Calculated properties

| compound | symmetry | functional | result |
|---|---|---|---|
| Ag6SbO6 | P-31c | DFT-r2SCAN | quadrupole coupling size (O) 3.95 MHz; highest NQR line (O) 1.13 MHz |
| Ba2ZnSb | Amm2 | r2SCAN+rVV10 | quadrupole coupling size (Sb) 145 MHz; highest NQR line (Sb) 41.4 MHz |
| Hf4Mn7Ge6 | Im-3m | DFT-r2SCAN | quadrupole coupling size (Ge) 15.9 MHz; highest NQR line (Ge) 2.65 MHz |
| ordered Hg0.5Zn0.5NiF4 | Cmmm | r2SCAN+U | quadrupole coupling size (Ni) 10.7 MHz; highest NQR line (Ni) 5.35 MHz |
| Tl3SrMn2Cl9 | P-3m1 | r2SCAN+U+rVV10 | quadrupole coupling size (Mn) 4.02 MHz; highest NQR line (Mn) 1.21 MHz |
| Cs3LaBi2S6 | C2/m | r2SCAN+rVV10 | quadrupole coupling size (Bi) 10.2 MHz; highest NQR line (Bi) 1.69 MHz |
| NaBaP3O9·3H2O | P-1 | DFT-r2SCAN | quadrupole coupling size (Ba) 21.6 MHz; highest NQR line (Ba) 11.1 MHz |
| CrAu14Zn | Amm2 | DFT-r2SCAN | quadrupole coupling size (Zn) 3.31 MHz; highest NQR line (Zn) 0.882 MHz |
| CaZnAsCl | R-3m | r2SCAN+rVV10 | quadrupole coupling size (Zn) 2.79 MHz; highest NQR line (Zn) 0.836 MHz; field gradient Vzz (As) -1.61 ×10²¹ V/m²; field gradient's asymmetry (As) 0.00; quadrupole coupling size (As) 12.1 MHz; highest NQR line (As) 6.05 MHz |
| C14H14BrNO4 | P21 | r2SCAN+rVV10 | quadrupole coupling size (Br) 555 MHz; highest NQR line (Br) 278 MHz |
| La2Ir4InAs3 | P-4m2 | DFT-r2SCAN | quadrupole coupling size (In) 292 MHz; highest NQR line (In) 48.6 MHz |
| ScVSi | P4/nmm | DFT-r2SCAN | quadrupole coupling size (V) 0.933 MHz; highest NQR line (V) 0.200 MHz; field gradient Vzz (Si) -0.48 ×10²¹ V/m²; field gradient's asymmetry (Si) 0.00 |
| LaCuP | P-6m2 | DFT-r2SCAN | quadrupole coupling size (Cu) 28.9 MHz; highest NQR line (Cu) 14.4 MHz; field gradient Vzz (P) -2.12 ×10²¹ V/m²; field gradient's asymmetry (P) 0.00 |
| SrPdZnSn2 | P4/nmm | DFT-r2SCAN | quadrupole coupling size (Pd) 52.6 MHz; highest NQR line (Pd) 15.8 MHz; field gradient Vzz (Zn) -2.82 ×10²¹ V/m²; field gradient's asymmetry (Zn) 0.00; quadrupole coupling size (Zn) 8.31 MHz; highest NQR line (Zn) 2.49 MHz |
| CaLaFeCrO6 | Pc | r2SCAN+U | quadrupole coupling size (La) 43.1 MHz; highest NQR line (La) 8.63 MHz; field gradient Vzz (Fe) -2.72 ×10²¹ V/m²; field gradient's asymmetry (Fe) 0.51; field gradient Vzz (Cr) -8.55 ×10²¹ V/m²; field gradient's asymmetry (Cr) 0.07 |
| LiCaUF8 | I-4 | r2SCAN+U | quadrupole coupling size (Ca) 0.380 MHz; highest NQR line (Ca) 0.081 MHz |
| HfRuPtCu | Pmmm | DFT-r2SCAN | quadrupole coupling size (Ru) 79.1 MHz; highest NQR line (Ru) 22.4 MHz; field gradient Vzz (Cu) -1.79 ×10²¹ V/m²; field gradient's asymmetry (Cu) 0.61; quadrupole coupling size (Cu) 9.53 MHz; highest NQR line (Cu) 5.05 MHz |
| Mg8NiIn2 | Immm | DFT-r2SCAN | quadrupole coupling size (In) 75.2 MHz; highest NQR line (In) 12.5 MHz |
| Tm2Cu2In | P4/mbm | DFT-r2SCAN | quadrupole coupling size (In) 185 MHz; highest NQR line (In) 30.9 MHz |
| Ni7GaAs2 | I4/mmm | DFT-r2SCAN | quadrupole coupling size (As) 4.55 MHz; highest NQR line (As) 2.27 MHz |
| Sc2CoPtC | P4/mmm | DFT-r2SCAN | quadrupole coupling size (Co) 132 MHz; highest NQR line (Co) 28.3 MHz; field gradient Vzz (C) -1.85 ×10²¹ V/m²; field gradient's asymmetry (C) 0.00 |
| RbIn4Br5 | I4/m | r2SCAN+rVV10 | quadrupole coupling size (In) 17.3 MHz; highest NQR line (In) 2.87 MHz |
| ScMgIn2 | Cmcm | DFT-r2SCAN | quadrupole coupling size (Mg) 2.06 MHz; highest NQR line (Mg) 0.552 MHz; field gradient Vzz (In) -6.14 ×10²¹ V/m²; field gradient's asymmetry (In) 0.58; quadrupole coupling size (In) 115 MHz; highest NQR line (In) 18.6 MHz |
| CsK2MnBr5 | I4/mcm | r2SCAN+U+rVV10 | quadrupole coupling size (K) 1.91 MHz; highest NQR line (K) 0.958 MHz; field gradient Vzz (Mn) -2.09 ×10²¹ V/m²; field gradient's asymmetry (Mn) 0.00; quadrupole coupling size (Mn) 16.7 MHz; highest NQR line (Mn) 5.00 MHz |